Simulation summary

Task: estimate the r²SCAN+rVV10 result for an O atom (in CO; bonded to C; one of 2 alike) of reacted Cr(CO)6 (split into C4CrO4 (on Ir) and 2 × CO (on Ir)) on clean Ir(111) surface (adsorbed at a surface density of 0.98 × 10¹⁴ per cm²) (remark: other products may be lower).
Answer: O–C bond length 1.15 Å and height along the surface normal, measured from the adsorbate-free slab's topmost heavy atom 3.2 Å

Q: What does r²SCAN+rVV10 give for an O atom (bonded to C, and to 2 Mo of the surface) of intact adsorbed EtCOOH on Mo(110) with one threefold-site O atom per two top-layer Mo atoms (2×1 periodicity) (adsorbed at a surface density of 0.89 × 10¹⁴ per cm²)?
A: The O–C bond length is 1.26 Å, the d_min(O_ads–Mo_surf) is 2.18 Å, the longest O–Mo(surf) bond length is 2.31 Å and the height along the surface normal, measured from the adsorbate-free slab's topmost heavy atom is 0.7 Å.

Task: estimate the r²SCAN+rVV10 result for an O atom (bonded to C, and to Si and Ti of the surface) of intact adsorbed acetone on bare, unpassivated (001) surface of the C54 polymorph of TiSi₂ (adsorbed at a surface density of 0.64 × 10¹⁴ per cm²) (remark: the thin slab distorts; the surface is metastable, as it has a lower form).
Answer: O–C bond length 1.47 Å, distance from adsorbate O to the bonded surface Si atom 1.80 Å, distance from adsorbate O to the bonded surface Ti atom 2.22 Å and height along the surface normal, measured from the adsorbate-free slab's topmost heavy atom 1.4 Å

Q: What does r²SCAN+rVV10 give for an O atom (in C2F3O2; bonded to C, and to Hf of the surface; one of 2 alike) of the adsorbed product of the step OH* + CF3COOH → O2CCF3* + H2O on hydroxylated (1̄11) surface of monoclinic HfO₂ with 2.3 terminal and 2.3 bridging OH groups per nm² (adsorbed at a surface density of 0.76 × 10¹⁴ per cm²) (remark: the product may have lower forms)?
A: The O–C bond length is 1.26 Å, the distance from adsorbate O to the bonded surface Hf atom is 2.19 Å and the height along the surface normal, measured from the adsorbate-free slab's topmost heavy atom is 0.1 Å.

Q: What does r²SCAN+rVV10 give for an O atom (in a molecule with no bond to the surface; bonded to C and Si) of intact adsorbed Si(nPr)(OMe)3 on amorphous SiO₂ bearing 4.1 OH groups per square nanometer (adsorbed at a surface density of 0.69 × 10¹⁴ per cm²) (remark: one small patch, and a learned potential made the glass; the surface is metastable, as it has a lower form)?
A: The O–C bond length is 1.43 Å, the O–Si bond length is 1.63 Å and the height along the surface normal, measured from the adsorbate-free slab's topmost heavy atom is 2.0 Å.

Q: What does r²SCAN+rVV10 give for an O atom (in CO; bonded to C) of the adsorbed product of the step Ru(dmbd)(CO)3 → Ru(dmbd)(CO)2* + CO* (dmbd = 2,3-dimethylbutadiene) on bare Ru(0001) (coverage 0.99 per nm²) (remark: the product may have lower forms)?
A: The O–C bond length is 1.20 Å and the height along the surface normal, measured from the adsorbate-free slab's topmost heavy atom is 2.6 Å.

Task: estimate the r²SCAN+rVV10 result for an O atom (bonded to C, and to 2 Al and Ru of the surface) of intact adsorbed acetone on bare, unpassivated (110) RuAl (adsorbed at a surface density of 1.00 × 10¹⁴ per cm²).
Answer: O–C bond length 1.41 Å, distance from adsorbate O to the bonded surface Al atom 2.05 Å, distance from adsorbate O to the bonded surface Ru atom 2.17 Å and height along the surface normal, measured from the adsorbate-free slab's topmost heavy atom 1.4 Å

Task: estimate the r²SCAN+rVV10 result for an O atom (bonded to C, and to Al of the surface; one of 2 alike) of intact adsorbed CO2 on bare, unpassivated (101̄0) AlN (adsorbed at a surface density of 1.08 × 10¹⁴ per cm²).
Answer: O–C bond length 1.30 Å, distance from adsorbate O to the bonded surface Al atom 1.98 Å and height along the surface normal, measured from the adsorbate-free slab's topmost heavy atom 1.7 Å

Task: estimate the r²SCAN+rVV10 result for an O atom (in CO; bonded to C; accepting an H bond from N) of reacted CO (turned into CH2NO (with NH2 from the slab, on Si)) on β-Si₃N₄(0001) (6.0 NH₂/nm², 6.0 NH/nm²) (adsorbed at a surface density of 0.67 × 10¹⁴ per cm²) (remark: other products may be lower).
Answer: O–C bond length 1.23 Å, H-bond distance as acceptor, measured to the H on the donor N 2.13 Å and height along the surface normal, measured from the adsorbate-free slab's topmost heavy atom 1.0 Å

Q: What does r²SCAN+rVV10 give for an O atom (bonded to C, and to Al of the surface) of intact adsorbed acetone on bare alpha-Al₂O₃ (0001) (adsorbed at a surface density of 0.73 × 10¹⁴ per cm²)?
A: The O–C bond length is 1.24 Å, the distance from adsorbate O to the bonded surface Al atom is 1.87 Å and the height along the surface normal, measured from the adsorbate-free slab's topmost heavy atom is 2.2 Å.

Q: What does r²SCAN+rVV10 give for an O atom (bonded to C, and to 3 Co of the surface) of intact adsorbed MeCHO on clean Co(0001) surface (adsorbed at a surface density of 1.19 × 10¹⁴ per cm²)?
A: The O–C bond length is 1.37 Å, the d_min(O_ads–Co_surf) is 2.01 Å, the longest O–Co(surf) bond length is 2.06 Å and the height along the surface normal, measured from the adsorbate-free slab's topmost heavy atom is 1.5 Å.

Task: estimate the HSE06 at r²SCAN's lattice result for the O–O complex (Oᵢ–Oᵢ) in 4H-SiC (4H polytype, charge state -2, point group Cs).
Answer: O-C bond distance at the defect site 1.420 Å and mean O–Si bond length (2 bonds, defect O atom nearest to Si) 1.777 Å